Simulation summary

Ni randomly substituted for Ti in titanium disilicide (TiSi2) (Fddd, orthorhombic) (9% of Ti sites, equivalent to 2.9 per 100 total lattice sites) was studied in r²SCAN on PBEsol geometries, where its rough share of the projected density of states at the Fermi level (on Ti) equals 73 %, its rough share of the projected density of states at the Fermi level (on Si) equals 19 % and its rough share of the projected density of states at the Fermi level (on Ni) equals 8 %.